First-principles data

hexagonal WC (P-6m2), WC-type phase, compressed in the [0001] direction under uniaxial stress conditions | r2SCAN meta-GGA | transverse strain perpendicular to the loading direction and to [2-1-10] at 12% compressive strain: 2.9 % | transverse strain perpendicular to the loading direction and to [2-1-10] at 14% compressive strain: 3.6 % | transverse strain perpendicular to the loading direction and to [2-1-10] at 16% compressive strain: 4.5 % | transverse strain perpendicular to the loading direction and to [2-1-10] at 18% compressive strain: 5.9 % | transverse strain perpendicular to the loading direction and to [2-1-10] at 19% compressive strain: 7.2 % | transverse strain perpendicular to the loading direction and to [2-1-10] at 20% compressive strain: 8.6 %
Ru (P63/mmc), ordered alloy formed by replacing 1 out of every 16 Ru atoms with Cr, cell formula Ru15Cr, SG P-6m2, charge 0, tensile axis [0001], other σ_ij = 0 | r2SCAN meta-GGA | lateral strain in the [2-1-10] direction at 1% elongation: -0.2 % | lateral strain in the [2-1-10] direction at 2.5% elongation: -0.5 % | lateral strain in the [2-1-10] direction at 5% elongation: -0.9 % | lateral strain in the [2-1-10] direction at 7.5% elongation: -1.2 % | lateral strain in the [2-1-10] direction at 10% elongation: -1.6 % | lateral strain in the [2-1-10] direction at 12.5% elongation: -2.0 %
hexagonal WSe2 (P63/mmc), 2H, uniaxial tensile stress along [10-10] | r²SCAN+rVV10 | lateral strain in the [-12-10] direction at 15% elongation: -2.5 % | lateral strain in the [-12-10] direction at 17.5% elongation: -2.9 % | lateral strain in the [-12-10] direction at 20% elongation: -3.3 % | lateral strain in the [-12-10] direction at 22.5% elongation: -3.6 % | lateral strain in the [-12-10] direction at 25% elongation: -4.1 % | lateral strain in the [-12-10] direction at 27.5% elongation: -4.3 %
tetragonal TaAl3 (I4/mmm), D022 structure, uniaxial tension along [001] at a constant hydrostatic tension of 2 GPa, all other stress components relaxed, stress and strain measured from the hydrostatic state | r2SCAN meta-GGA (remark: past the first instability in r2SCAN) | lateral strain normal to both the tensile axis and [100] at 15% elongation: -1.2 % | lateral strain normal to both the tensile axis and [100] at 17.5% elongation: -1.3 % | lateral strain normal to both the tensile axis and [100] at 20% elongation: -1.5 % | lateral strain normal to both the tensile axis and [100] at 22.5% elongation: -1.6 % | lateral strain normal to both the tensile axis and [100] at 25% elongation: -1.6 % | lateral strain normal to both the tensile axis and [100] at 27.5% elongation: -1.7 %
TaN (P-62m), ε-phase structure, in tension along [10-10], other stresses relaxed | r2SCAN meta-GGA | lateral strain normal to both the tensile axis and [-12-10] at 15% elongation: -1.6 % | lateral strain normal to both the tensile axis and [-12-10] at 17.5% elongation: -1.7 % | lateral strain normal to both the tensile axis and [-12-10] at 20% elongation: -1.9 % | lateral strain normal to both the tensile axis and [-12-10] at 22.5% elongation: -2.0 % | lateral strain normal to both the tensile axis and [-12-10] at 25% elongation: -2.2 %
Co (P63/mmc), under a constant hydrostatic tension of 2 GPa, in tension along [0001], other stresses relaxed, stress and strain counted from the hydrostatic state | DFT (PBEsol) (remark: past the first instability in PBEsol) | lateral strain normal to both the tensile axis and [2-1-10] at 12.5% elongation: -1.9 % | lateral strain normal to both the tensile axis and [2-1-10] at 15% elongation: -2.1 % | lateral strain normal to both the tensile axis and [2-1-10] at 17.5% elongation: -2.4 % | lateral strain normal to both the tensile axis and [2-1-10] at 20% elongation: -2.6 % | lateral strain normal to both the tensile axis and [2-1-10] at 22.5% elongation: -2.8 % | lateral strain normal to both the tensile axis and [2-1-10] at 25% elongation: -3.0 %
cubic ZnS (F-43m), under [100] uniaxial tensile stress | r2SCAN meta-GGA (remark: past the first instability in r2SCAN) | lateral strain normal to both the tensile axis and [010] at 32.5% elongation: -7.4 % | lateral strain normal to both the tensile axis and [010] at 35% elongation: -7.6 % | lateral strain normal to both the tensile axis and [010] at 37.5% elongation: -7.8 % | lateral strain normal to both the tensile axis and [010] at 40% elongation: -7.9 % | lateral strain normal to both the tensile axis and [010] at 42.5% elongation: -8.0 % | lateral strain normal to both the tensile axis and [010] at 45% elongation: -8.1 %
hexagonal Ti2AlN (P63/mmc), MAX phase, [10-10] uniaxial tension, transverse stresses relaxed | r2SCAN meta-GGA | lateral strain normal to both the tensile axis and [-12-10] at 15% elongation: -3.9 % | lateral strain normal to both the tensile axis and [-12-10] at 17.5% elongation: -4.4 % | lateral strain normal to both the tensile axis and [-12-10] at 20% elongation: -5.0 % | lateral strain normal to both the tensile axis and [-12-10] at 22.5% elongation: -5.5 % | lateral strain normal to both the tensile axis and [-12-10] at 25% elongation: -6.0 % | lateral strain normal to both the tensile axis and [-12-10] at 27.5% elongation: -6.6 %
Pd2Al3 (P-3m1), D513 structure, in tension along [10-10], other stresses relaxed | r2SCAN meta-GGA | lateral strain in the [-12-10] direction at 1% elongation: -0.3 % | lateral strain in the [-12-10] direction at 2.5% elongation: -0.9 % | lateral strain in the [-12-10] direction at 5% elongation: -1.9 % | lateral strain in the [-12-10] direction at 7.5% elongation: -2.9 % | lateral strain in the [-12-10] direction at 10% elongation: -4.0 % | lateral strain in the [-12-10] direction at 12.5% elongation: -5.1 %
BAs (F-43m), under a constant hydrostatic pressure of 8 GPa, in tension along [100], other stresses relaxed, stress and strain counted from the hydrostatic state | r2SCAN meta-GGA | lateral strain normal to both the tensile axis and [010] at 30% elongation: -2.6 % | lateral strain normal to both the tensile axis and [010] at 32.5% elongation: -3.0 % | lateral strain normal to both the tensile axis and [010] at 35% elongation: -3.5 % | lateral strain normal to both the tensile axis and [010] at 37.5% elongation: -4.4 %
hexagonal VSi2 (P6222), C40 crystal, stretched in the [0001] direction, cell otherwise free to relax | r2SCAN meta-GGA (remark: run without spin, though a magnetic state lies lower at the highest stress) | lateral strain in the [2-1-10] direction at 1% elongation: -0.2 % | lateral strain in the [2-1-10] direction at 2.5% elongation: -0.4 % | lateral strain in the [2-1-10] direction at 5% elongation: -0.8 % | lateral strain in the [2-1-10] direction at 7.5% elongation: -1.1 % | lateral strain in the [2-1-10] direction at 10% elongation: -1.4 % | lateral strain in the [2-1-10] direction at 12.5% elongation: -1.7 %
TiO2 (I41/amd), anatase structure, in tension along [100], other stresses relaxed | r2SCAN meta-GGA (remark: past the first instability in r2SCAN) | lateral strain normal to both the tensile axis and [010] at 5% elongation: -2.1 % | lateral strain normal to both the tensile axis and [010] at 7.5% elongation: -2.6 % | lateral strain normal to both the tensile axis and [010] at 10% elongation: -3.0 % | lateral strain normal to both the tensile axis and [010] at 12.5% elongation: -3.1 % | lateral strain normal to both the tensile axis and [010] at 15% elongation: -3.2 % | lateral strain normal to both the tensile axis and [010] at 17.5% elongation: -3.2 %